Computed values

## Cl-terminated (-111) surface of monoclinic HfO2 with 9.2 Cl atoms per nm², reaction Hf* + 4 Cl* + H(Me2amd)(g) → Hf vacancy + HfCl3(Me2amd)(g) + HCl(g) (Me2amd = N,N'-dimethylacetamidinate) at a top Hf atom (originally bonded to 4 O and 3 Cl), surface area of 1.31 nm² per cell
HSE06-D3(BJ)//r2SCAN+rVV10 results
remark: r2SCAN+rVV10 missed its lab check on which materials etch; includes the strain of a crowded layer; may include a rearrangement of the surface
overall reaction energy per atom removed: 1.80 eV

## amorphous HfF4, reaction Hf* + 4 F* + HI(g) → Hf vacancy + HfF3I(g) + HF(g) at a top Hf atom (originally bonded to 6 F), surface area of 1.39 nm² per cell
RPBE//r2SCAN+rVV10 results
remark: r2SCAN+rVV10 missed its lab check on which materials etch; one site of one small amorphous model
overall reaction energy per atom removed: 1.06 eV

## LaCl3 (bulk) [P63/m], etch reaction LaCl3(s) + 3 CH4(g) → La(CH3)3(g) + 3 HCl(g)
HSE06-D3(BJ)//r2SCAN+rVV10 results
remark: only r2SCAN+rVV10 has a lab check's verdict
overall reaction energy per atom removed: 11.90 eV

## AgCl(100) surface, reaction Ag* + Cl* + 2 PMe3(g) → Ag vacancy + AgCl(PMe3)2(g) at a top Ag atom (originally bonded to 4 Cl), surface area of 1.81 nm² per cell
rev-vdW-DF2//r2SCAN+rVV10 results
remark: not checked against measurements; the whole slab distorted, so it may not be the real surface
overall reaction energy per atom removed: -0.15 eV

## bulk NiO [Fm-3m], etch reaction NiO(s) + 2 HCl(g) + 2 NMe3(g) → NiCl2(NMe3)2(g) + H2O(g)
rev-vdW-DF2//r2SCAN+rVV10 results
remark: only r2SCAN+rVV10 has a lab check's verdict
overall reaction energy per atom removed: -1.64 eV

## GaF3 (bulk) [R-3c], etch reaction GaF3(s) + 2 CH4(g) → GaF(CH3)2(g) + 2 HF(g)
rev-vdW-DF2//r2SCAN+rVV10 results
remark: only r2SCAN+rVV10 has a lab check's verdict
overall reaction energy per atom removed: 3.69 eV

## CoCl2 (bulk) [R-3m], etch reaction CoCl2(s) + 2 C2H6(g) → Co(C2H5)2(g) + 2 HCl(g)
rev-vdW-DF2//r2SCAN+rVV10 results
remark: only r2SCAN+rVV10 has a lab check's verdict; another spin state is close in energy
overall reaction energy per atom removed: 5.11 eV

## AlF3 (bulk) [R-3c], etch reaction AlF3(s) + C2H6(g) → AlF2(C2H5)(g) + HF(g)
HSE06-D3(BJ)//r2SCAN+rVV10 results
remark: only r2SCAN+rVV10 has a lab check's verdict
overall reaction energy per atom removed: 4.87 eV

## InF3(01-12) surface, reaction In* + 3 F* + 2 HCOOH(g) → In vacancy + InF(HCOO)2(g) + 2 HF(g) at a top In atom (originally bonded to 6 F), surface area of 1.17 nm² per cell
RPBE//r2SCAN+rVV10 results
remark: r2SCAN+rVV10 missed its lab check on which materials etch
overall reaction energy per atom removed: 2.64 eV

## NiCl2(10-14) with one added NiCl2 unit, reaction Ni* + 2 Cl* + 2 Hacac(g) → Ni(acac)2(g) + 2 HCl(g) at the added Ni atom (originally bonded to 4 Cl), surface area of 1.44 nm² per cell
RPBE//r2SCAN+rVV10 results
remark: r2SCAN+rVV10 missed its lab check on which materials etch; another spin state is close in energy; its electronic state is in doubt
overall reaction energy per atom removed: -0.09 eV

## LaF3 (bulk) [P-3c1], etch reaction LaF3(s) + en(g) → LaF3(en)(g) (en = ethylenediamine)
RPBE//r2SCAN+rVV10 results
remark: only r2SCAN+rVV10 has a lab check's verdict
overall reaction energy per atom removed: 1.26 eV

## β-phase ZrF4(-111), reaction Zr* + 4 F* + 3 Hacac(g) → Zr vacancy + ZrF(acac)3(g) + 3 HF(g) at a top Zr atom (originally bonded to 6 F), surface area of 1.80 nm² per cell
HSE06-D3(BJ)//r2SCAN+rVV10 results
remark: r2SCAN+rVV10 missed its lab check on which materials etch
overall reaction energy per atom removed: 2.28 eV

## Al2O3 (bulk) [R-3c], etch reaction 1/2 Al2O3(s) + 3 Hacnac(g) → Al(acnac)3(g) + 1.5 H2O(g) (acnac = 4-iminopent-2-en-2-olate)
HSE06-D3(BJ)//r2SCAN+rVV10 results
remark: only r2SCAN+rVV10 has a lab check's verdict
overall reaction energy per atom removed: 0.66 eV

## (100) surface of β-ZrF4 with one ZrF4 unit added, reaction Zr* + 4 F* + 2 C2H6(g) → ZrF2(C2H5)2(g) + 2 HF(g) at the added Zr atom (originally bonded to 6 F), surface area of 1.54 nm² per cell
RPBE//r2SCAN+rVV10 results
remark: r2SCAN+rVV10 missed its lab check on which materials etch
overall reaction energy per atom removed: 4.89 eV

## MgCl2(10-14) surface, reaction Mg* + 2 Cl* + 2 CH4(g) → Mg vacancy + Mg(CH3)2(g) + 2 HCl(g) at a top Mg atom (originally bonded to 5 Cl), surface area of 1.56 nm² per cell
r2SCAN+rVV10 results
remark: this method missed its lab check on which materials etch
overall reaction energy per atom removed: 8.07 eV

## CuCl2 (bulk) [C2/m], etch reaction CuCl2(s) + HI(g) → CuClI(g) + HCl(g)
HSE06-D3(BJ)//r2SCAN+rVV10 results
remark: only r2SCAN+rVV10 has a lab check's verdict
overall reaction energy per atom removed: 1.70 eV

## fluorinated bixbyite In2O3(111), F areal density 3.4 × 10¹⁴ cm⁻², reaction In* + 3 F* + Zn(C2H5)2(g) → In vacancy + InF2(C2H5)(g) + ZnF(C2H5)(g) at a top In atom (originally bonded to 3 O and 3 F), surface area of 1.78 nm² per cell
HSE06-D3(BJ)//r2SCAN+rVV10 results
remark: r2SCAN+rVV10 missed its lab check on which materials etch
overall reaction energy per atom removed: 5.29 eV

## MgF2 (bulk) [P42/mnm], etch reaction MgF2(s) + 2 HCl(g) → MgCl2(g) + 2 HF(g)
r2SCAN+rVV10 results
overall reaction energy per atom removed: 3.96 eV

## amorphous AlOF, reaction Al* + 3 F* + Ga(NMe2)3(g) → Al vacancy + AlF2(NMe2)(g) + GaF(NMe2)2(g) at a top Al atom (originally bonded to 4 F and 2 O), surface: rebuilt, cell area: 1.39 nm²
rev-vdW-DF2//r2SCAN+rVV10 results
remark: r2SCAN+rVV10 missed its lab check on which materials etch; one site of one small amorphous model
overall reaction energy per atom removed: 4.82 eV

## unmodified (10-10) surface of B4-type (wurtzite) ZnO, reaction Zn* + 2 CH3SH(g) → Zn vacancy holding 2 H + Zn(SCH3)2(g) at a top Zn atom (originally bonded to 3 O), surface area of 1.34 nm² per cell
HSE06-D3(BJ)//r2SCAN+rVV10 results
remark: r2SCAN+rVV10 missed its lab check on which materials etch
overall reaction energy per atom removed: -0.26 eV

## Ga2O3 (bulk) [C2/m], etch reaction 1/2 Ga2O3(s) + 3 HCOOH(g) → Ga(HCOO)3(g) + 1.5 H2O(g)
rev-vdW-DF2//r2SCAN+rVV10 results
remark: only r2SCAN+rVV10 has a lab check's verdict
overall reaction energy per atom removed: 0.39 eV

## ScF3(100) slab at its fivefold-coordinated site, reaction Sc* + 3 F* + SiI4(g) → Sc vacancy + ScF2I(g) + SiFI3(g) at a top Sc atom (originally bonded to 5 F), surface area of 1.62 nm² per cell
RPBE//r2SCAN+rVV10 results
remark: r2SCAN+rVV10 missed its lab check on which materials etch; the vacancy's form may be peculiar to r2SCAN+rVV10
overall reaction energy per atom removed: 4.36 eV

## ZnF2(110) surface, reaction Zn* + 2 F* + 2 SiI4(g) → Zn vacancy + ZnI2(g) + 2 SiFI3(g) at a top Zn atom (originally bonded to 5 F), surface area of 1.65 nm² per cell
HSE06-D3(BJ)//r2SCAN+rVV10 results
remark: r2SCAN+rVV10 missed its lab check on which materials etch
overall reaction energy per atom removed: 0.79 eV

## fluorine-terminated m-ZrO2(-111) with a F surface density of 18.0 nm⁻², reaction Zr* + 4 F* + CH3OH(g) → Zr vacancy + ZrF3(OCH3)(g) + HF(g) at a top Zr atom (originally bonded to already come out onto the surface, 6.4 Å from its site, and has 6 F), surface: rebuilt, cell area: 1.33 nm²
RPBE//r2SCAN+rVV10 results
remark: r2SCAN+rVV10 missed its lab check on which materials etch; the surface has many rebuilt forms, and lower ones may exist; the surface is metastable, as it has a lower form
overall reaction energy per atom removed: 1.32 eV